Computed values

1. the aqueous cleavage of the Ge-Ge bond of GeH3-GeH3 (a cluster model of germanium) by HF, 3 further explicit waters, etchant at 1 mol/L, direct path with no adduct: ωB97M-V/SMD//B3LYP-D4 (remark: this method missed its lab check; ωB97M-V's barriers for Ge and SiGe are far above those from measured etch rates) ΔG‡ at 25 °C (maximum rise in G from the reactants or any prior minimum) 156.2 kJ/mol, log10 of the Eyring rate constant per bond (s⁻¹) at 25 °C and 1 M etchant -14.6, log_10 of the second-order transition-state theory rate constant per bond in M⁻¹ s⁻¹ (25 °C, dilute limit) -14.6
2. H2SO4-facilitated splitting of the B(OH)2-OSi(OH)3 cluster (borosilicate glass model) at its B-O linkage by a water molecule in aqueous medium, 3 extra explicit H2O, [preassociated etchant] = 1 M, associative alternative to the lowest-energy path found: LC-ωPBE-D3(BJ)/SMD//B3LYP-D4 (remark: this method missed its lab check) ΔG‡ at 25 °C (maximum rise in G from the reactants or any prior minimum) 58.0 kJ/mol
3. the aqueous cleavage of the Zr-O bond of ZrF3-OZr(OH)3 (a cluster model of ZrO2) by H3PO4, 3 further explicit waters, etchant at 1 mol/L, a path on which the metal first binds the new group: LC-ωPBE-D3(BJ)/SMD//B3LYP-D4 (remark: this method missed its lab check; the metal has fewer neighbors than in many solids, so may react far more easily than its film; the metal may hold too few waters; ωB97M-V's barriers on metals are below measured ones; forms with a further bridge, which can be much lower, were left out) ΔG‡ at 25 °C (maximum rise in G from the reactants or any prior minimum) 61.5 kJ/mol, log10 of the Eyring rate constant per bond (s⁻¹) at 25 °C and 1 M etchant 2.0
4. Si-Si bond-breaking attack of HF2⁻(aq) on the Si(OH)F2-SiH3 cluster model of silicon, 3 additional explicit H₂O, etchant at 1 mol L⁻¹, associative reaction path: DLPNO-CCSD(T)/CBS//B3LYP-D4 plus ωB97M-V/SMD solvation (remark: this method missed its lab check) ΔG‡ at 25 °C (maximum rise in G from the reactants or any prior minimum) 62.2 kJ/mol, log10 of the Eyring rate constant per bond (s⁻¹) at 25 °C and 1 M etchant 1.9
5. In-P bond breaking by H2O in the water-solvated In(OH)2(H2O)-PH2 cluster model of InP, 1 further explicit water, in pure water, hydrolysis: PBE0-D3(BJ)/SMD//B3LYP-D4 (remark: this method missed its lab check; the metal has fewer neighbors than in many solids, so may react far more easily than its film; the metal may hold too few waters; ωB97M-V's barriers on metals are below measured ones) ΔG‡ at 25 °C (maximum rise in G from the reactants or any prior minimum) 81.6 kJ/mol, per-bond log10 TST rate (rate in s⁻¹) in water alone at T = 25 °C -1.5
6. aqueous cleavage of the B-O bond of [B(OH)2(OOH)-OH]⁻ by H2O2 (keeping its O-O bond), 3 further explicit waters, etchant at 1 mol/L, an alternative to the lowest path found, dissociative path: LC-ωPBE-D3(BJ)/SMD//B3LYP-D4 (remark: this method missed its lab check) ΔG‡ at 25 °C (maximum rise in G from the reactants or any prior minimum) 75.6 kJ/mol
7. the aqueous cleavage of the Si-O bond of Si(CH3)2(OH)-OSiH3 (a cluster model of a low-k organosilicate) by F⁻, 3 further explicit waters, etchant at 1 mol/L, associative path: ωB97M-V/C-PCM//B3LYP-D4 (remark: this method missed its lab check) ΔG‡ at 25 °C (maximum rise in G from the reactants or any prior minimum) 73.6 kJ/mol, log10 of the Eyring rate constant per bond (s⁻¹) at 25 °C and 1 M etchant -0.1
8. reaction Si(SiH3)2(OH)-SiH3 + F⁻ (Si-Si cleavage, aqueous, Si cluster model), 2 additional explicit H₂O, etchant at 1 mol L⁻¹, associative reaction path: PBE0-D3(BJ)/SMD//B3LYP-D4 (remark: this method missed its lab check) ΔG‡ at 25 °C (maximum rise in G from the reactants or any prior minimum) 55.5 kJ/mol, log10 of the Eyring rate constant per bond (s⁻¹) at 25 °C and 1 M etchant 3.1
9. Si-Si bond cleavage in Si(OH)3-SiH3 (a cluster model of silicon) by HF in aqueous solution, 3 additional explicit H₂O, etchant at 1 mol L⁻¹, associative reaction path: LC-ωPBE-D3(BJ)/SMD//B3LYP-D4 (remark: this method missed its lab check) ΔG‡ at 25 °C (maximum rise in G from the reactants or any prior minimum) 91.0 kJ/mol, log10 of the Eyring rate constant per bond (s⁻¹) at 25 °C and 1 M etchant -3.1
10. Ga–O bond-breaking reaction of Ga(OH)2(H2O)-OGa(OH)2(H2O) (Ga2O3 cluster model) in water with NH2OH as the O-nucleophile, with 3 more explicit water molecules and 1 mol dm⁻³ etchant, entering group attaches to the metal first, not the most favourable route found: PBE0-D3(BJ)/SMD//B3LYP-D4 (remark: this method missed its lab check; the metal has fewer neighbors than in many solids, so may react far more easily than its film; the metal may hold too few waters; ωB97M-V's barriers on metals are below measured ones; forms with a further bridge, which can be much lower, were left out) ΔG‡ at 25 °C (maximum rise in G from the reactants or any prior minimum) 44.2 kJ/mol
11. aqueous cleavage of the Hf-O bond of Hf(OH)3-OAl(OH)2(H2O) (a cluster model of doped or mixed HfO2) by HF with H3O⁺, extra explicit H2O: 3, etchant: 1 mol/L, preassociated, pathway: metal binds incoming ligand first: LC-ωPBE-D3(BJ)/SMD//B3LYP-D4 (remark: this method missed its lab check; the metal has fewer neighbors than in many solids, so may react far more easily than its film; the metal may hold too few waters; ωB97M-V's barriers on metals are below measured ones; forms with a further bridge, which can be much lower, were left out) ΔG‡ at 25 °C (maximum rise in G from the reactants or any prior minimum) 43.1 kJ/mol, log10 of the pseudo-first-order Eyring rate constant per bond in s⁻¹ at 25 °C and 1 mol/L preassociated etchant 5.2
12. Si-Si bond oxidation in an aqueous medium with HO2⁻ as the oxidant (silicon represented by a Si(SiH3)2(OH)-SiH3 cluster), 4 additional explicit water molecules, 1 M etchant, stepwise oxidation: ωB97M-V/SMD//B3LYP-D4 (remark: this method missed its lab check) ΔG‡ at 25 °C (maximum rise in G from the reactants or any prior minimum) 34.9 kJ/mol, log10 of the Eyring rate constant per bond (s⁻¹) at 25 °C and 1 M etchant 6.7, log_10 of the second-order transition-state theory rate constant per bond in M⁻¹ s⁻¹ (25 °C, dilute limit) 9.1
13. aqueous oxidation of the Si-Si bond of SiH(GeH3)(SiH3)-SiH3 (a cluster model of SiGe) by HO2⁻, microsolvated by 3 additional H2O, etchant at 1 M, multistep oxidative route, not the lowest identified: r²SCAN-D4/SMD//B3LYP-D4 (remark: this method missed its lab check) ΔG‡ at 25 °C (maximum rise in G from the reactants or any prior minimum) 34.8 kJ/mol
14. reaction of the SiGe oxide model cluster Ge(OH)3-OSi(OH)3 with HF and H3O⁺ in water that breaks the Ge–O bond, associative reaction path, 1 M etchant as a preformed complex, 3 added explicit waters: ωB97M-V/C-PCM//B3LYP-D4 (remark: this method missed its lab check) ΔG‡ at 25 °C (maximum rise in G from the reactants or any prior minimum) 31.8 kJ/mol, log10 of the pseudo-first-order Eyring rate constant per bond in s⁻¹ at 25 °C and 1 mol/L preassociated etchant 7.2
15. attack of HF(aq) that breaks the Si–N bond of Si(NH2)(OH)2-NHSiH3 (a cluster representing silicon nitride), 3 additional explicit H₂O, etchant at 1 mol L⁻¹, associative reaction path: r²SCAN-D4/SMD//B3LYP-D4 (remark: this method missed its lab check; probably overstates the barrier, as another protonated group would leave first; ωB97M-V's Si-N barriers are far below those from measured etch rates) ΔG‡ at 25 °C (maximum rise in G from the reactants or any prior minimum) 45.2 kJ/mol, log10 of the Eyring rate constant per bond (s⁻¹) at 25 °C and 1 M etchant 4.9
16. aqueous cleavage of the Si-Si bond of SiH2(OH)-SiH2CH3 (a cluster model of carbon-doped silicon) by HF2⁻, 3 additional explicit H₂O, etchant at 1 mol L⁻¹, associative reaction path: DLPNO-CCSD(T)/CBS//B3LYP-D4 plus ωB97M-V/SMD solvation (remark: this method missed its lab check) ΔG‡ at 25 °C (maximum rise in G from the reactants or any prior minimum) 99.6 kJ/mol, log10 of the Eyring rate constant per bond (s⁻¹) at 25 °C and 1 M etchant -4.7